Simulation summary

- rhombohedral AgBi(SO4)2 (space group R-3, no. 148), holes: HSE06+SOC thermopower S with 1e+18 carriers/cm³ at 600 K 800 μV K⁻¹, thermopower S with 1e+19 carriers/cm³ at 600 K 601 μV K⁻¹, thermopower S with 1e+20 carriers/cm³ at 600 K 403 μV K⁻¹, thermopower S with 1e+21 carriers/cm³ at 600 K 205 μV K⁻¹
- hexagonal SrInAsO (space group P6_3mc, no. 186): r2SCAN+SOC relaxation-time-normalized electrical conductivity of the undoped crystal parallel to the a axis at 600 K 1.2e-05 ×10¹⁸ per Ω m s, intrinsic c-axis conductivity normalised by the relaxation time τ at 600 K 3.4e-06 ×10¹⁸ per Ω m s
- tetragonal Mg2TiIr5B2 (space group P4/mbm, no. 127), n-type carriers: r2SCAN+SOC (remark: The undoped crystal's own electrons and holes change the coefficient by 10 μV/K or more up to 10²¹ per cm³ at 300 K, up to 10²¹ at 600 K and up to 10²¹ at 900 K, and the second set's often at heavier doping and lower temperature too. Those values, of which some even have their sign reversed, hang on the overlap, and on giving electrons and holes the same relaxation time. r2SCAN can close a real gap) thermopower S with 1e+18 carriers/cm³ at room temperature 7 μV K⁻¹, thermopower S with 1e+19 carriers/cm³ at room temperature 7 μV K⁻¹, thermopower S with 1e+20 carriers/cm³ at room temperature 7 μV K⁻¹
- VFe2Rh5 (space group Pbam): r2SCAN+SOC MAE per unit volume 0.54 MJ/m³, E_MCA 0.12 meV per magnetic atom, anisotropy field Ba 1.4 T, magnetic hardness parameter √(K/(μ₀M_s²)) 0.85, upper limit of the energy product 185 kJ/m³
- CaIn2As2 (space group R-3m), electrons: r2SCAN+SOC (remark: The undoped crystal's own electrons and holes change the coefficient by 10 μV/K or more up to 10¹⁸ per cm³ at 600 K and up to 10¹⁹ at 900 K, and the second set's often at heavier doping and lower temperature too. Those values hang on the gap, and on giving electrons and holes the same relaxation time. r2SCAN usually makes a gap too narrow. HSE06 gives these bands a gap of 0.44 eV) maximum S²σ/τ at 600 K 21 ×10¹⁰ W/(m K² s), maximum S²σ/τ at 900 K 46 ×10¹⁰ W/(m K² s)
- tetragonal Cs2OsBr2Cl4 (space group I4/mmm, no. 139): r2SCAN+rVV10 η of the EFG at Cl 0.20
- pyrochlore yttrium digermanate (space group Fd-3m, no. 227), substitutional iron on the yttrium site, under the most favorable growth conditions for the defect: r2SCAN with HSE06 band edges formation energy (EF = Eg/2) 0.37 eV
- YIn3/InAlAs2(110) Schottky junction: DFT-r2SCAN interfacial energy σ 0.34 J/m^2